First-principles data

formula, symmetry, method, avg. distance from As to its 9 NNs [Å]
orthorhombic Mg8SbAs3N2, No. 38, r²SCAN, 2.908